Simulation summary

InGaZnO4 quenched into the amorphous state at 270 K ps⁻¹, Ga atom (bonded to 4 O; 3.28 Å from the defect) at interstitial H (charge +1; as a hydroxyl; nearest metals Zn at 2.5 Å, In at 2.8 Å, In at 2.8 Å, Ga at 3.0 Å and In at 3.1 Å) | r2SCAN (remark: not checked against measurements; a learned potential made the glass; without the cell's charged background, about 0.2 eV higher per unit of positive charge; with the core hole its sign may differ) | initial-state Ga 1s core-level shift (CLS) from the mean Ga binding energy in the defect-free film 0.03 eV | initial-state Ga 1s core-level shift (CLS) from the same atom's binding energy in the pristine structure 0.12 eV